formula; symmetry; system; theory; remark; result
diamond cubic Si; Fd-3m; Ce on Si's site; DD-RSH-CAM; "not converged with the cell's size; a charge may not be stable; not checked against measurements"; photoluminescence linewidth at room temperature for recombination of a valence-band hole with the defect in charge state 0 0.23 eV
monoclinic HfO2(-111) fluorinated to 18.3 F atoms/nm²; -; "surface Hf atom (bonded to 5 F and 2 O, and to Cl of the adsorbate; 1.1 Å below the adsorbate-free surface's top heavy atom) beside intact adsorbed AlCl3, at a coverage of 0.76/nm²"; r2SCAN on r2SCAN+rVV10 geometries; "the surface is metastable, as it has a lower form; a bond of the surface opens"; ground-state partial charge on Hf from Bader analysis 2.78 e
beta-Ga2O3; C2/m; P on O's site, on the O site with 3 Ga neighbours at a mean 1.87 Å, net spin 1 μB at charge +2 and 0 μB at charge +1, in a metastable form at charge +2; DD-r2SCAN; "one charge is never the lowest (negative U); the host also self-traps holes; such values missed their lab check"; "vertical transition energy for radiative hole capture, initial charge state +1 0.63 eV; vertical optical ionization energy, hole to the valence band, initial charge state +2 3.00 eV"
Ge(110) surface with each topmost Ge atom bonded to one H atom; -; etch step (*Ge)(*GeH)2Ge• + CCl4(g) → (*Ge)(*GeH)2GeCl + CCl3(g) (the dangling bond taking Cl from CCl4), cell area 1.36 nm²; transition-state theory on HSE06-D3(BJ)//r2SCAN+rVV10 with a ωB97M-V cluster correction; "r2SCAN+rVV10 missed its lab check on barriers; semilocal DFT tends to lower or remove radicals' barriers"; "log10 of the elementary-step rate per free surface site in s⁻¹ from the gas at p = 1 Torr and T = 25 °C 4.3; log10 of the elementary-step rate per free surface site in s⁻¹ from the gas at p = 1 Torr and T = 250 °C 3.3; log10 of the elementary-step rate per free surface site in s⁻¹ from the gas at p = 1 Torr and T = 600 °C 2.9; log10 of the rate constant in s⁻¹ for reaction from the adsorbed state at 25 °C 10.4; log10 of the rate constant in s⁻¹ for reaction from the adsorbed state at 250 °C 11.2; log10 of the rate constant in s⁻¹ for reaction from the adsorbed state at 600 °C 11.7"